r2SCAN meta-GGA predicts that a substrate-free layer, 0.66 nm thick, parallel to the (100) plane of CoSi (space group P2$_1$3) (12 atomic layers, both faces Co/Si-terminated and cut 1.32 Å above the next Co/Si layer, 300 K, current along the less conductive in-plane <100> axis) (remark: not checked against measurements; magnetic here, unlike the bulk, perhaps spuriously; functionals differ widely on its moments) has a width-normalised Sharvin conductance G$_{Sh}$/W of 2.48 G₀/nm, a ballistic conductance per unit area of 0.292 ×10¹⁵ S/m², a ballistic conductance per unit area relative to bulk of 4.45, a σ/σ$_{bulk}$ (same constant τ) of 6.49 and a ratio of majority-spin to total ballistic conductance of 50 %. RPBE on rescaled PBEsol geometries predicts that a substrate-free layer, 2.26 nm thick, parallel to the (111) plane of Pt (space group Fm$\bar{3}$m) (10 atomic layers, 300 K, current along [10-1]) (remark: not checked against measurements) has a G$_{ball}$/W (ΔE$_F$ = -0.2 eV) of 52.4 G₀/nm, a G$_{ball}$/W (ΔE$_F$ = -0.1 eV) of 54.9 G₀/nm, a G$_{ball}$/W (ΔE$_F$ = +0.1 eV) of 44.4 G₀/nm and a G$_{ball}$/W (ΔE$_F$ = +0.2 eV) of 36.7 G₀/nm. r2SCAN meta-GGA gives a free-standing 0.44 nm thick (110) film of Au (space group Fm-3m) (3 atomic layers, 300 K, current along [001]) (remark: not checked against measurements) a width-normalised Sharvin conductance G$_{Sh}$/W of 5.03 G₀/nm, a ballistic conductance per unit area of 0.890 ×10¹⁵ S/m², a ballistic conductance per unit area relative to bulk of 1.03 and a σ/σ$_{bulk}$ (same constant τ) of 0.815. PBEsol + non-self-consistent spin-orbit coupling on rescaled r2SCAN geometries predicts that a free-standing 1.75 nm thick (110) film of Rh (space group Fm-3m) (13 atomic layers, 300 K, current along [1-10]) (remark: not checked against measurements; functionals differ widely on its moments) has a width-normalised Sharvin conductance G$_{Sh}$/W of 35.6 G₀/nm, a ballistic conductance per unit area of 1.59 ×10¹⁵ S/m², a ballistic conductance per unit area relative to bulk of 0.695 and a σ/σ$_{bulk}$ (same constant τ) of 0.524. r2SCAN meta-GGA gives a substrate-free layer, 3 nm thick, parallel to the (101) plane of CuAl$_2$ (space group I4/mcm) (48 atomic layers, both faces Al-terminated and cut 0.34 Å above the next Cu layer, 300 K, current along [1-1-1]) (remark: not checked against measurements) a G$_{ball}$/W (ΔE$_F$ = -0.2 eV) of 22.3 G₀/nm, a G$_{ball}$/W (ΔE$_F$ = -0.1 eV) of 22.3 G₀/nm, a G$_{ball}$/W (ΔE$_F$ = +0.1 eV) of 21.2 G₀/nm and a G$_{ball}$/W (ΔE$_F$ = +0.2 eV) of 21.9 G₀/nm. r2SCAN meta-GGA predicts that a substrate-free layer, 3.07 nm thick, parallel to the (111) plane of CoSi$_2$ (space group Fm$\bar{3}$m) (30 atomic layers, both faces Si-terminated and cut 0.77 Å above the next Co layer, with 8.2 H atoms/nm² adsorbed in an ordered layer on the top face, 300 K, current along [10-1]) (remark: not checked against measurements) has a G$_{ball}$/W (ΔE$_F$ = -0.2 eV) of 29.8 G₀/nm, a G$_{ball}$/W (ΔE$_F$ = -0.1 eV) of 28.5 G₀/nm, a G$_{ball}$/W (ΔE$_F$ = +0.1 eV) of 27.0 G₀/nm and a G$_{ball}$/W (ΔE$_F$ = +0.2 eV) of 25.1 G₀/nm. PBEsol + non-self-consistent spin-orbit coupling on rescaled r2SCAN geometries gives a substrate-free layer, 1.17 nm thick, parallel to the (100) plane of NbP (space group I4$_1$md) (7 atomic layers, 300 K, current along [010]) (remark: not checked against measurements; functionals differ widely on its moments; very sensitive to the Fermi level) a width-normalised Sharvin conductance G$_{Sh}$/W of 3.82 G₀/nm, a ballistic conductance per unit area of 0.254 ×10¹⁵ S/m², a ballistic conductance per unit area relative to bulk of 4.37 and a σ/σ$_{bulk}$ (same constant τ) of 2.17. RPBE on rescaled r2SCAN geometries predicts that a substrate-free layer, 1.75 nm thick, parallel to the (11$\bar{2}$0) plane of WC (space group P$\bar{6}$m2) (12 atomic layers, 300 K, current along [0001]) (remark: not checked against measurements; functionals differ widely on its moments; another spin state competes) has a G$_{ball}$/W (ΔE$_F$ = -0.2 eV) of 6.56 G₀/nm, a G$_{ball}$/W (ΔE$_F$ = -0.1 eV) of 6.95 G₀/nm, a G$_{ball}$/W (ΔE$_F$ = +0.1 eV) of 10.0 G₀/nm and a G$_{ball}$/W (ΔE$_F$ = +0.2 eV) of 10.3 G₀/nm. RPBE on rescaled r2SCAN geometries predicts that a substrate-free layer, 0.64 nm thick, parallel to the (110) plane of IrAl (space group Pm$\bar{3}$m) (3 atomic layers, with 7.9 N atoms/nm² adsorbed in an ordered layer on the top face, 300 K, current along [1-10]) (remark: not checked against measurements) has a G$_{ball}$/W (ΔE$_F$ = -0.2 eV) of 6.23 G₀/nm, a G$_{ball}$/W (ΔE$_F$ = -0.1 eV) of 5.99 G₀/nm, a G$_{ball}$/W (ΔE$_F$ = +0.1 eV) of 4.44 G₀/nm and a G$_{ball}$/W (ΔE$_F$ = +0.2 eV) of 3.74 G₀/nm. r2SCAN meta-GGA predicts that a substrate-free layer, 1.9 nm thick, parallel to the (110) plane of RuAl (space group Pm$\bar{3}$m) (9 atomic layers, with 7.9 O atoms/nm² adsorbed in an ordered layer on the top face, 300 K, current along [001]) (remark: not checked against measurements; magnetic here, unlike the bulk, perhaps spuriously; functionals differ widely on its moments) has a width-normalised Sharvin conductance G$_{Sh}$/W of 26.7 G₀/nm, a ballistic conductance per unit area of 1.09 ×10¹⁵ S/m², a ballistic conductance per unit area relative to bulk of 0.860, a σ/σ$_{bulk}$ (same constant τ) of 0.672, a ratio of majority-spin to total ballistic conductance of 50 % and a ballistic conductance relative to the clean film along the same crystal direction of 0.926. RPBE on rescaled r2SCAN geometries predicts that a substrate-free layer, 0.76 nm thick, parallel to the (110) plane of Cu (space group Fm$\bar{3}$m) (6 atomic layers, with 5.5 H atoms/nm² adsorbed in an ordered layer on the top face, 300 K, current along [001]) (remark: not checked against measurements) has a G$_{ball}$/W (ΔE$_F$ = -0.2 eV) of 6.90 G₀/nm, a G$_{ball}$/W (ΔE$_F$ = -0.1 eV) of 7.14 G₀/nm, a G$_{ball}$/W (ΔE$_F$ = +0.1 eV) of 7.27 G₀/nm and a G$_{ball}$/W (ΔE$_F$ = +0.2 eV) of 7.49 G₀/nm. r2SCAN meta-GGA predicts that a substrate-free layer, 0.71 nm thick, parallel to the (111) plane of Al$_3$Sc (space group Pm$\bar{3}$m) (3 atomic layers, with 3.5 N atoms/nm² adsorbed in an ordered layer on the top face, 300 K, current along [10-1]) (remark: not checked against measurements) has a G$_{ball}$/W (ΔE$_F$ = -0.2 eV) of 3.62 G₀/nm, a G$_{ball}$/W (ΔE$_F$ = -0.1 eV) of 3.39 G₀/nm, a G$_{ball}$/W (ΔE$_F$ = +0.1 eV) of 3.01 G₀/nm and a G$_{ball}$/W (ΔE$_F$ = +0.2 eV) of 3.42 G₀/nm. PBEsol + non-self-consistent spin-orbit coupling on rescaled r2SCAN geometries gives a substrate-free layer, 1.22 nm thick, parallel to the (100) plane of PtAl (space group P2$_1$3) (10 atomic layers, both faces Al/Pt-terminated and cut 0.92 Å above the next Al/Pt layer, 300 K, current along the more conductive in-plane <100> axis) (remark: not checked against measurements) a width-normalised Sharvin conductance G$_{Sh}$/W of 4.65 G₀/nm, a ballistic conductance per unit area of 0.296 ×10¹⁵ S/m², a ballistic conductance per unit area relative to bulk of 1.50 and a σ/σ$_{bulk}$ (same constant τ) of 1.41. r2SCAN meta-GGA predicts that a free-standing 0.23 nm thick (110) film of Ta (space group Im-3m) (1 atomic layer, 300 K, current along [1-1-1]) (remark: not checked against measurements) has a G$_{ball}$/W (ΔE$_F$ = -0.2 eV) of 7.00 G₀/nm, a G$_{ball}$/W (ΔE$_F$ = -0.1 eV) of 6.89 G₀/nm, a G$_{ball}$/W (ΔE$_F$ = +0.1 eV) of 7.12 G₀/nm and a G$_{ball}$/W (ΔE$_F$ = +0.2 eV) of 7.43 G₀/nm. r2SCAN meta-GGA gives a substrate-free layer, 4.97 nm thick, parallel to the (111) plane of NiSi$_2$ (space group Fm$\bar{3}$m) (48 atomic layers, both faces Si-terminated and cut 0.78 Å above the next Ni layer, 300 K, current along [10-1]) (remark: not checked against measurements) a G$_{ball}$/W (ΔE$_F$ = -0.2 eV) of 27.0 G₀/nm, a G$_{ball}$/W (ΔE$_F$ = -0.1 eV) of 29.4 G₀/nm, a G$_{ball}$/W (ΔE$_F$ = +0.1 eV) of 31.4 G₀/nm and a G$_{ball}$/W (ΔE$_F$ = +0.2 eV) of 34.2 G₀/nm. r2SCAN on rescaled PBEsol geometries predicts that a substrate-free layer, 4.99 nm thick, parallel to the (110) plane of CoAl (space group Pm$\bar{3}$m) (25 atomic layers, 300 K, current along [001]) (remark: not checked against measurements) has a width-normalised Sharvin conductance G$_{Sh}$/W of 28.2 G₀/nm, a ballistic conductance per unit area of 0.438 ×10¹⁵ S/m², a ballistic conductance per unit area relative to bulk of 1.05 and a σ/σ$_{bulk}$ (same constant τ) of 0.856. PBEsol on rescaled r2SCAN geometries predicts that a substrate-free layer, 1.41 nm thick, parallel to the (10$\bar{1}$0) plane of Ru (space group P6$_3$/mmc) (12 atomic layers, both faces Ru-terminated and cut 0.78 Å above the next layer, 300 K, current along [0001]) (remark: not checked against measurements; functionals differ widely on its moments) has a width-normalised Sharvin conductance G$_{Sh}$/W of 19.7 G₀/nm, a ballistic conductance per unit area of 1.09 ×10¹⁵ S/m², a ballistic conductance per unit area relative to bulk of 0.645, a σ/σ$_{bulk}$ (same constant τ) of 0.362 and a ratio of majority-spin to total ballistic conductance of 54 %. PBEsol on rescaled r2SCAN geometries predicts that a substrate-free layer, 0.22 nm thick, parallel to the (110) plane of Mo (space group Im$\bar{3}$m) (1 atomic layer, 300 K, current along [001]) (remark: not checked against measurements; the relaxation wasn't fully converged; functionals differ widely on its moments) has a G$_{ball}$/W (ΔE$_F$ = -0.2 eV) of 10.3 G₀/nm, a G$_{ball}$/W (ΔE$_F$ = -0.1 eV) of 10.8 G₀/nm, a G$_{ball}$/W (ΔE$_F$ = +0.1 eV) of 11.2 G₀/nm and a G$_{ball}$/W (ΔE$_F$ = +0.2 eV) of 11.2 G₀/nm. RPBE on rescaled r2SCAN geometries predicts that a substrate-free layer, 1.12 nm thick, parallel to the (10$\bar{1}$0) plane of MoP (space group P$\bar{6}$m2) (8 atomic layers, unlike faces with the top one P-terminated, with 9.7 H atoms/nm² adsorbed in an ordered layer on the top face, 300 K, current along [0001]) (remark: not checked against measurements) has a G$_{ball}$/W (ΔE$_F$ = -0.2 eV) of 9.37 G₀/nm, a G$_{ball}$/W (ΔE$_F$ = -0.1 eV) of 7.32 G₀/nm, a G$_{ball}$/W (ΔE$_F$ = +0.1 eV) of 7.10 G₀/nm and a G$_{ball}$/W (ΔE$_F$ = +0.2 eV) of 7.81 G₀/nm. PBEsol on rescaled r2SCAN geometries gives a free-standing 0.69 nm thick (111) film of Al (space group Fm-3m) (3 atomic layers, with 7.3 N atoms/nm² adsorbed in an ordered layer on the top face, 300 K, current along [10-1]) (remark: not checked against measurements) a G$_{ball}$/W (ΔE$_F$ = -0.2 eV) of 7.58 G₀/nm, a G$_{ball}$/W (ΔE$_F$ = -0.1 eV) of 7.65 G₀/nm, a G$_{ball}$/W (ΔE$_F$ = +0.1 eV) of 6.93 G₀/nm and a G$_{ball}$/W (ΔE$_F$ = +0.2 eV) of 7.36 G₀/nm. RPBE on rescaled r2SCAN geometries predicts that a substrate-free layer, 0.46 nm thick, parallel to the (111) plane of Mo$_3$Si (space group Pm$\bar{3}$n) (7 atomic layers, both faces Si-terminated, 300 K, current along [10-1]) (remark: not checked against measurements) has a G$_{ball}$/W (ΔE$_F$ = -0.2 eV) of 1.28 G₀/nm, a G$_{ball}$/W (ΔE$_F$ = -0.1 eV) of 1.85 G₀/nm, a G$_{ball}$/W (ΔE$_F$ = +0.1 eV) of 2.48 G₀/nm and a G$_{ball}$/W (ΔE$_F$ = +0.2 eV) of 1.77 G₀/nm. PBEsol on rescaled r2SCAN geometries gives a substrate-free layer, 0.76 nm thick, parallel to the (10$\bar{1}$0) plane of TaN (space group P$\bar{6}$m2) (6 atomic layers, unlike faces with the top one Ta-terminated, 300 K, current along [1-210]) (remark: not checked against measurements) a width-normalised Sharvin conductance G$_{Sh}$/W of 6.27 G₀/nm, a ballistic conductance per unit area of 0.640 ×10¹⁵ S/m², a ballistic conductance per unit area relative to bulk of 13.8 and a σ/σ$_{bulk}$ (same constant τ) of 15.2. PBEsol on rescaled r2SCAN geometries gives a substrate-free layer, 1.09 nm thick, parallel to the (110) plane of Ir (space group Fm$\bar{3}$m) (8 atomic layers, with 9.5 N atoms/nm² adsorbed in an ordered layer on the top face, 300 K, current along [001]) (remark: not checked against measurements) a width-normalised Sharvin conductance G$_{Sh}$/W of 14.4 G₀/nm, a ballistic conductance per unit area of 1.03 ×10¹⁵ S/m², a ballistic conductance per unit area relative to bulk of 0.500 and a σ/σ$_{bulk}$ (same constant τ) of 0.210. PBEsol on rescaled r2SCAN geometries predicts that a free-standing 0.77 nm thick (100) film of NiSi (space group Pnma) (12 atomic layers, both faces Si-terminated and cut 0.87 Å above the next Ni layer, with 5.4 N atoms/nm² adsorbed in an ordered layer on the top face, 300 K, current along [010]) (remark: not checked against measurements; partly reconstructed from the ideal cut) has a width-normalised Sharvin conductance G$_{Sh}$/W of 6.09 G₀/nm, a ballistic conductance per unit area of 0.616 ×10¹⁵ S/m², a ballistic conductance per unit area relative to bulk of 1.07, a σ/σ$_{bulk}$ (same constant τ) of 0.738 and a ballistic conductance relative to the clean film along the same crystal direction of 0.932. r2SCAN meta-GGA gives a substrate-free layer, 0.63 nm thick, parallel to the (110) plane of RhAl (space group Pm$\bar{3}$m) (3 atomic layers, with 8 Cl atoms/nm² adsorbed in an ordered layer on the top face, 300 K, current along [1-10]) (remark: not checked against measurements; the adsorbed atoms are so close that they probably repel and overlap) a width-normalised Sharvin conductance G$_{Sh}$/W of 3.25 G₀/nm, a ballistic conductance per unit area of 0.399 ×10¹⁵ S/m², a ballistic conductance per unit area relative to bulk of 0.969, a σ/σ$_{bulk}$ (same constant τ) of 0.507 and a ballistic conductance relative to the clean film along the same crystal direction of 0.614. r2SCAN meta-GGA predicts that a substrate-free layer, 0.9 nm thick, parallel to the (110) plane of W (space group Im$\bar{3}$m) (4 atomic layers, 300 K, current along [1-1-1]) (remark: not checked against measurements) has a G$_{ball}$/W (ΔE$_F$ = -0.2 eV) of 15.2 G₀/nm, a G$_{ball}$/W (ΔE$_F$ = -0.1 eV) of 15.1 G₀/nm, a G$_{ball}$/W (ΔE$_F$ = +0.1 eV) of 14.8 G₀/nm and a G$_{ball}$/W (ΔE$_F$ = +0.2 eV) of 16.0 G₀/nm. PBEsol on rescaled r2SCAN geometries gives a substrate-free layer, 0.64 nm thick, parallel to the (100) plane of TiN (space group Fm$\bar{3}$m) (3 atomic layers, with 5.6 Cl atoms/nm² adsorbed in an ordered layer on the top face, 300 K, current along [001]) (remark: not checked against measurements) a width-normalised Sharvin conductance G$_{Sh}$/W of 6.84 G₀/nm, a ballistic conductance per unit area of 0.840 ×10¹⁵ S/m², a ballistic conductance per unit area relative to bulk of 0.742, a σ/σ$_{bulk}$ (same constant τ) of 0.612 and a ballistic conductance relative to the clean film along the same crystal direction of 0.775. PBEsol on rescaled r2SCAN geometries gives a substrate-free layer, 0.23 nm thick, parallel to the (111) plane of TiAl (space group P4/mmm) (indices of the four-atom cell, 1 atomic layer, 300 K, current along [1-10]) (remark: not checked against measurements) a width-normalised Sharvin conductance G$_{Sh}$/W of 4.27 G₀/nm, a ballistic conductance per unit area of 1.44 ×10¹⁵ S/m², a ballistic conductance per unit area relative to bulk of 1.62, a σ/σ$_{bulk}$ (same constant τ) of 1.80 and a ratio of majority-spin to total ballistic conductance of 60 %. PBEsol on rescaled r2SCAN geometries gives a substrate-free layer, 0.63 nm thick, parallel to the (0001) plane of VSi$_2$ (space group P6$_2$22) (3 atomic layers, 300 K, current along [10-10]) (remark: not checked against measurements) a width-normalised Sharvin conductance G$_{Sh}$/W of 3.36 G₀/nm, a ballistic conductance per unit area of 0.412 ×10¹⁵ S/m², a ballistic conductance per unit area relative to bulk of 0.971, a σ/σ$_{bulk}$ (same constant τ) of 1.17 and a ratio of majority-spin to total ballistic conductance of 42 %. PBEsol + non-self-consistent spin-orbit coupling on rescaled r2SCAN geometries predicts that a substrate-free layer, 1.37 nm thick, parallel to the (100) plane of ZrN (space group Fm$\bar{3}$m) (6 atomic layers, 300 K, current along [001]) (remark: not checked against measurements) has a G$_{ball}$/W (ΔE$_F$ = -0.2 eV) of 15.2 G₀/nm, a G$_{ball}$/W (ΔE$_F$ = -0.1 eV) of 15.3 G₀/nm, a G$_{ball}$/W (ΔE$_F$ = +0.1 eV) of 15.3 G₀/nm and a G$_{ball}$/W (ΔE$_F$ = +0.2 eV) of 16.0 G₀/nm. PBEsol on rescaled r2SCAN geometries gives a substrate-free layer, 0.74 nm thick, parallel to the (111) plane of NiAl (space group Pm$\bar{3}$m) (9 atomic layers, both faces Al-terminated, 300 K, current along [10-1]) (remark: not checked against measurements) a G$_{ball}$/W (ΔE$_F$ = -0.2 eV) of 9.37 G₀/nm, a G$_{ball}$/W (ΔE$_F$ = -0.1 eV) of 8.82 G₀/nm, a G$_{ball}$/W (ΔE$_F$ = +0.1 eV) of 8.94 G₀/nm and a G$_{ball}$/W (ΔE$_F$ = +0.2 eV) of 9.23 G₀/nm. r2SCAN meta-GGA predicts that a free-standing 0.68 nm thick (112) film of NbAs (space group I41md) (6 atomic layers, unlike faces with the top one Nb-terminated, 300 K, current along [1-10]) (remark: not checked against measurements; magnetic here, unlike the bulk, perhaps spuriously; functionals differ widely on its moments; gapped, so only thermal carriers conduct and the value is very unsure) has a width-normalised Sharvin conductance G$_{Sh}$/W of 0.231 G₀/nm, a ballistic conductance per unit area of 0.0263 ×10¹⁵ S/m², a ballistic conductance per unit area relative to bulk of 0.468, a σ/σ$_{bulk}$ (same constant τ) of 0.104 and a ratio of majority-spin to total ballistic conductance of 92 %.